Simulation summary

Crystal & System & Method & Remark & Result \\
\hline
V_As with 2 F added near the interface of Al2O3 on As-terminated GaAs(001) & 0.7 Å into the GaAs from interface 1, the upper As-terminated (001) face of GaAs against Al2O3 & TASK & one site in one model; a metastable level in HSE06; includes a wider rearrangement of the stack; the defect moves or rebonds away from this site; the same calculation in HSE06 missed its lab check & +1/0 trap level above the GaAs valence band edge 1.03 eV \\
As on Ga's site near the interface of HfO2 on GaAs(110) & 1.1 Å into the GaAs from interface 2, the lower (110) face of GaAs against HfO2, at a site bonded to 3 As + 1 O & r²SCAN & one site in one model; includes a wider rearrangement of the stack; the defect moves or rebonds away from this site; not converged with the cell's size; the same calculation in HSE06 missed its lab check & 0/-2 trap level above the GaAs valence band edge 0.64 eV \\